DFT results

crystal & space group & functional & result \\
\hline
Li$_5$VO(PO$_4$)$_2$ & Ibam, #72 & r²SCAN+U shifted to the HSE06 gap & zero-frequency electronic refractive index 1.72; high-frequency dielectric constant ε$_∞$ 2.97; index of refraction at 589 nm 1.79; long-wavelength refractive-index anisotropy 0.240; optical anisotropy Δn (589 nm) 0.388; direct absorption onset at α = 1 μm⁻¹ 3.07 eV \\
strontium hydroxyfluoride & Pmn2$_1$, #31 & r2SCAN & electron DOS effective mass 0.51 m_0; conduction band effective density of states N$_c$ at 300 K 9.1e+18 cm⁻³; energy separation to the next conduction band 1.97 eV; valence-band hole effective mass 13 m_0; valence-band density-of-states effective mass 19 m_0; effective valence band density of states (300 K) 2e+21 cm⁻³ \\
KVO$_2$Cl & P2$_1$/m, #11 & HSE06 & computed energy gap 3.52 eV \\
SrCu$_5$P$_3$ & Cmcm, #63 & r2SCAN & NN Cu–P separation 2.29 angstrom; NN Sr–P separation 3.11 angstrom \\
Ba$_2$Ga$_7$Ge & P$\bar{4}$m2, #115 & r2SCAN & real part of the dielectric function at 633 nm 0.38; optical dielectric constant (imaginary part, 633 nm) 25 \\
YMgRhAg & F$\bar{4}$3m, #216 & r2SCAN & NN Mg–Rh separation 2.92 angstrom; NN Y–Ag separation 2.92 angstrom; NN Y–Rh separation 2.92 angstrom \\
Cs$_6$WP$_4$ & P6$_3$mc, #186 & r²SCAN+rVV10 & hole effective mass in the ab plane 1.8 m_0; hole mass parallel to the c-axis 1.3 m_0 \\
Zr$_2$CoNi & P2$_1$/m, #11 & r2SCAN & average Bader volume of Zr 14.6 Å³; average Bader volume of Co 18.2 Å³; average Bader volume of Ni 18.0 Å³ \\
CsLuMnS3 & Cmcm & r²SCAN+rVV10 & occupied Mn 3d band center relative to the valence band maximum -2.38 eV; number of 3p electrons per sulfur atom in filled states 4.9; occupied S 3p band center relative to the valence band maximum -2.39 eV \\
CoRhGaAl & F$\bar{4}$3m, #216 & r2SCAN & average Bader volume of Co 13.7 Å³; average Bader volume of Rh 20.1 Å³; average Bader volume of Ga 11.4 Å³; average Bader volume of Al 5.3 Å³ \\
TlRuCl6 & C2/c & HSE06 & computed smallest valence-to-conduction band separation at the same k-point 0.64 eV \\
Na$_2$Mn$_3$Br$_8$ & R$\bar{3}$m, #166 & r²SCAN+U+rVV10 shifted to the HSE06 gap & direct absorption onset at α = 1 μm⁻¹ 5.00 eV; computed absorption edge offset above E$_g$ 0.59 eV; direct absorption onset at α = 10 μm⁻¹ 5.59 eV; direct contribution to the absorption coefficient at 589 nm 0.00 per μm; maximum theoretical PV efficiency for a 0.5-micrometer-thick absorber (direct absorption only) 0.0 % \\
RbAg3Ca4F12 & Im-3 & r2SCAN & distance to the convex hull 56 meV per atom; E$_{coh}$ 4.55 eV per atom; density 4.19 g/cc \\
Pd$_2$CuGa & I4/mmm, #139 & r2SCAN & partial DOS of Pd 4d states at E$_F$ per eV and Pd atom 0.14; partial DOS of Cu 3d states at E$_F$ per eV and Cu atom 0.11; partial DOS of Ga 4s states at E$_F$ per eV and Ga atom 0.057; partial DOS of Ga 4p states at E$_F$ per eV and Ga atom 0.32 \\
ScIn$_3$S$_6$ & P2$_1$/m, #11 & r²SCAN shifted to the HSE06 gap & computed absorption edge offset above E$_g$ 0.24 eV; direct absorption onset at α = 10 μm⁻¹ 2.87 eV; direct contribution to the absorption coefficient at 589 nm 0.00 per μm; maximum theoretical PV efficiency for a 0.5-micrometer-thick absorber (direct absorption only) 14.2 % \\
Gd$_2$PuO$_6$ & Immm, #71 & r²SCAN+U & m(Gd) 6.85 μ_B; m(Pu) 2.38 μ_B \\